Calculated properties

Y4Ru3In [P4/mmm] by r2SCAN meta-GGA → n(In 5p) per atom summed over filled states 2.2, In 5p-band center vs. EF (occupied states) -2.20 eV
Sn2BiSb [R-3m] by r2SCAN+rVV10 → DOS at the Fermi level 0.43 per eV per atom